The reaction HfCp2Me2 → C12H15Hf* + H* (by C-H scission; HfCp2Me2 = bis(cyclopentadienyl)dimethylhafnium) at a full inhibitor layer of (dimethylamino)trimethylsilane (bound by SiMe3(NMe2) → SiC5H14N* + ½ H2; 1.9 per nm²), less one molecule per cell, on pristine Ru(0001) (simulation cell cross-section 1.57 nm²) was studied in r2SCAN+rVV10 (remark: not checked against measurements; an unconfirmed saddle; the inhibitors move aside, over an unknown barrier), where its TS energy relative to separated reactants equals -1.31 eV, its activation energy Ea referenced to the adsorbed state equals 0.31 eV and its shift of the transition-state energy by the inhibitor, inhibited less uninhibited surface, each at its best site equals 0.07 eV. The reaction [C3H3N2]H* + HfCl4 → [C3H3N2]HfCl3* + HCl at a full inhibitor layer of imidazole (bound by imidazole + OH* → C3H3N2* + H2O; 3.3 per nm²) on a-HfO₂ (6.7 OH/nm²) (simulation cell cross-section 1.19 nm²) was studied in HSE06-D3(BJ)//r2SCAN+rVV10 (remark: not checked against measurements; an unconfirmed saddle; one patch of a glass that a learned potential made), where its TS energy relative to separated reactants equals -0.07 eV and its activation energy Ea referenced to the adsorbed state equals 2.31 eV. Within ωB97M-V//r2SCAN+rVV10, the reaction [C7H5O2]* + Ru(tmm)(CO)3 → [C7H5O2]Ru(tmm)(CO)2* + CO (Ru(tmm)(CO)3 = tricarbonyl(trimethylenemethane)ruthenium) at a full inhibitor layer of benzoic acid (bound by PhCOOH + OH* → C7H5O2* + H2O; 3.4 per nm²) on a-SiO₂ (4.1 OH/nm²) (simulation cell cross-section 1.45 nm²) (remark: not checked against measurements; one patch of a glass that a learned potential made; the slab has a lower form) is found to have a TS energy relative to separated reactants of 1.18 eV, an activation energy Ea referenced to the adsorbed state of 1.88 eV, a reaction energy with the products still adsorbed, referenced to the separated reactants of 0.66 eV and an energy of the separated products relative to the separated reactants of 0.85 eV. The reaction Mn(iPr-amd)2 → Mn(iPr-amd)* + iPr-amd* (Mn(iPr-amd)2 = bis(N,N'-diisopropylacetamidinato)manganese) on bare Cu(111) (1.48 nm² cell) was studied in r2SCAN+rVV10 (remark: this method missed its lab check on barriers; from a constrained structure, not a true saddle), where its TS energy relative to separated reactants equals -2.25 eV. Within rev-vdW-DF2//r2SCAN+rVV10, the reaction Si2Cl6 → Si(SiCl3)Cl2* + Cl* at a full inhibitor layer of butanethiol (bound by BuSH → C4H9S* + ½ H2; 6.1 per nm²), less one molecule per cell, on pristine W(110) (simulation cell cross-section 1.48 nm²) (remark: not checked against measurements; from a constrained structure, not a true saddle; the reference layer relaxed to a lower form; the top may be a constrained point on the way into the layer) is found to have a TS energy relative to separated reactants of 0.58 eV, an activation energy Ea referenced to the adsorbed state of 1.04 eV and a shift of the transition-state energy by the inhibitor, inhibited less uninhibited surface, each at its best site of 1.15 eV. Within rev-vdW-DF2//r2SCAN+rVV10, the reaction Ru(tmm)(CO)3 → Ru(tmm)(CO)2* + CO* (Ru(tmm)(CO)3 = tricarbonyl(trimethylenemethane)ruthenium) at a full inhibitor layer of 1-octanethiol (bound by OctSH → C8H17S* + ½ H2; 5.6 per nm²) on pristine TiN(100) (simulation cell cross-section 1.78 nm²) (remark: not checked against measurements; from a constrained structure, not a true saddle) is found to have a TS energy relative to separated reactants of 6.68 eV, an activation energy Ea referenced to the adsorbed state of 6.93 eV and a shift of the transition-state energy by the inhibitor, inhibited less uninhibited surface, each at its best site of 6.98 eV. The reaction HfCl4 → HfCl3* + Cl* at a full inhibitor layer of (dimethylamino)trimethylsilane (bound by SiMe3(NMe2) + H* → SiC3H9* + C2H7N; 2.8 per nm²), less one molecule per cell, on OH-terminated wz-CoO(0001), 5.7 bridge-bonded OH per nm², a model for cobalt's native oxide (simulation cell cross-section 1.40 nm²) was studied in r2SCAN+rVV10 (remark: not checked against measurements), where its TS energy relative to separated reactants equals -3.12 eV, its activation energy Ea referenced to the adsorbed state equals 0.18 eV, its shift of the transition-state energy by the inhibitor, inhibited less uninhibited surface, each at its best site equals -0.36 eV and its reaction energy with the products still adsorbed, referenced to the separated reactants equals -3.36 eV. Within rev-vdW-DF2//r2SCAN+rVV10, the reaction MoCl5 → MoCl4* + Cl* at a full inhibitor layer of butanethiol (bound by BuSH → C4H9S* + ½ H2; 7.0 per nm²), less one molecule per cell, on bare Rh(111) (0.99 nm² cell) (remark: not checked against measurements; an inhibitor lifts off the surface, over an unknown barrier; includes a rearrangement of the surface; its electronic state is in doubt; r2SCAN+rVV10's magnetism here may be an artefact; the inhibitors move aside, over an unknown barrier; the reference layer relaxed to a lower form; the top may be a constrained point on the way into the layer) is found to have a TS energy relative to separated reactants of 2.47 eV and a shift of the transition-state energy by the inhibitor, inhibited less uninhibited surface, each at its best site of 6.64 eV. The reaction [C7H5O2]* + Hf(NMe2)4 → NMe2* + [C7H5O2]Hf(NMe2)3 (Hf(NMe2)4 = tetrakis(dimethylamido)hafnium) at a full inhibitor layer of benzoic acid (bound by PhCOOH + NH2* → C7H5O2* + NH3; 4.3 per nm²), less one molecule per cell, on amorphous Si₃N₄ surface with 4.3 NH₂ nm⁻² and 4.3 NH nm⁻² (simulation cell cross-section 1.16 nm²) was studied in r2SCAN+rVV10 (remark: not checked against measurements; from a constrained structure, not a true saddle; its edge-sharing tetrahedra may be unusually reactive; one patch of a glass that a learned potential made; the slab has a lower form), where its TS energy relative to separated reactants equals 3.57 eV and its activation energy Ea referenced to the adsorbed state equals 4.29 eV. Within rev-vdW-DF2//r2SCAN+rVV10, the reaction [C6H5N]H* + Ta(NtBu)(NMe2)3 → [C6H5N]Ta(NtBu)(NMe2)2* + HNMe2 (Ta(NtBu)(NMe2)3 = (tert-butylimido)tris(dimethylamido)tantalum) at a full inhibitor layer of aniline (bound by aniline → C6H6N* + ½ H2; 2.6 per nm²) on pristine Mo(110) (simulation cell cross-section 1.54 nm²) (remark: not checked against measurements) is found to have a TS energy relative to separated reactants of 0.80 eV, an activation energy Ea referenced to the adsorbed state of 1.60 eV, a reaction energy with the products still adsorbed, referenced to the separated reactants of -0.05 eV and an energy of the separated products relative to the separated reactants of -0.19 eV. The reaction O-[C6H11]* + Ru(EtCp)2 → O-Ru(EtCp)* + [C6H11]EtCp (Ru(EtCp)2 = bis(ethylcyclopentadienyl)ruthenium) at a full inhibitor layer of 3-hexyne (bound by hexyne + H* → C6H11*; 2.7 per nm²), less one molecule per cell, on native oxide of molybdenum, modeled as amorphous MoO₃ with 4.1 OH per nm² (simulation cell cross-section 1.46 nm²) was studied in r2SCAN+rVV10 (remark: not checked against measurements; one patch of a glass that a learned potential made), where its TS energy relative to separated reactants equals 2.71 eV, its activation energy Ea referenced to the adsorbed state equals 3.51 eV, its reaction energy with the products still adsorbed, referenced to the separated reactants equals 1.25 eV and its energy of the separated products relative to the separated reactants equals 0.77 eV.